Formula; Symmetry; Functional; Result
rhombohedral Zr2NS; R-3m; PBEsol; ΔH_f -1.8 eV atom⁻¹
antifluorite dipotassium selenide; -; PBE; calculated E_gap 2.1 eV